DFT results

With r2SCAN meta-GGA, we obtain for Ag<sub>5</sub>Mg<sub>6</sub>Ge (space group P2/m) a wavelength (dip in reflectance) of 720 nm and a reflectance (dip in reflectance) of 74 %. Calculations on Y<sub>3</sub>C<sub>2</sub>Bi (space group P6<sub>3</sub>/mmc) with r2SCAN meta-GGA yield a wavelength (dip in reflectance) of 400 nm and a reflectance (dip in reflectance) of 37 %. With r2SCAN meta-GGA, we obtain for SnZnYb (space group P6<sub>3</sub>mc) a wavelength (dip in reflectance) of 740 nm and a reflectance (dip in reflectance) of 42 %. Calculations on ZnCuHf (space group Immm) with r2SCAN meta-GGA yield a wavelength (dip in reflectance) of 420 nm and a reflectance (dip in reflectance) of 43 %. Calculations on PdSr<sub>2</sub>Ba<sub>2</sub> (space group P4/mmm) with r2SCAN meta-GGA yield a wavelength (dip in reflectance) of 460 nm and a reflectance (dip in reflectance) of 30 %. With r2SCAN meta-GGA, we obtain for Zn<sub>2</sub>Cu<sub>2</sub>MgSr (space group P-3m1) a wavelength (dip in reflectance) of 520 nm and a reflectance (dip in reflectance) of 50 %. Calculations on MoNb<sub>3</sub>Ta<sub>4</sub> (space group P4/mmm) with r2SCAN meta-GGA yield a wavelength (dip in reflectance) of 550 nm and a reflectance (dip in reflectance) of 47 %. With r2SCAN meta-GGA, we obtain for Y4PdPSe2 (space group P2/m) a wavelength (dip in reflectance) of 630 nm and a reflectance (dip in reflectance) of 19 %. With r2SCAN meta-GGA, we obtain for VTiCAs (space group P-6m2) a wavelength (dip in reflectance) of 420 nm and a reflectance (dip in reflectance) of 41 %. Calculations on TiZnSn (space group Amm2) with r2SCAN meta-GGA yield a wavelength (dip in reflectance) of 440 nm and a reflectance (dip in reflectance) of 47 %. With r2SCAN meta-GGA, we obtain for HfAuN (space group R-3m) a wavelength (dip in reflectance) of 430 nm and a reflectance (dip in reflectance) of 37 %. With r2SCAN meta-GGA, we obtain for Li2B24C (space group P-4n2) a wavelength (dip in reflectance) of 490 nm and a reflectance (dip in reflectance) of 15 %. With r2SCAN meta-GGA, we obtain for Sc4GeSeS2 (space group P2/m) a wavelength (dip in reflectance) of 720 nm and a reflectance (dip in reflectance) of 32 %. Calculations on Al<sub>3</sub>Zn<sub>5</sub>Sr<sub>2</sub> (space group P-4m2) with r2SCAN meta-GGA yield a wavelength (dip in reflectance) of 520 nm and a reflectance (dip in reflectance) of 57 %. Calculations on Nb<sub>3</sub>Hf (space group Cmcm) with r2SCAN meta-GGA yield a wavelength (dip in reflectance) of 460 nm and a reflectance (dip in reflectance) of 49 %. With r2SCAN meta-GGA, we obtain for TbPtIn (space group P-62m) a wavelength (dip in reflectance) of 720 nm and a reflectance (dip in reflectance) of 45 %.